Computed values

When an N vacancy in a sandwich of monoclinic HfO2(001) between TiN(111) electrodes (in the electrode, 1.1 Å from interface 1, coordinated by 6 Ti, 6.3×10¹³ cm⁻²) is calculated with HSE (remark: one site in one model; far spins add noise; not checked against measurements), the formation energy with EF at the electrode Fermi level, relative to N2 molecules is 3.37 eV.